Calculated properties

YScSb2 (P-3m1), (11-20) surface, 12.6 Å film; DFT (PBEsol); work function 4.17 eV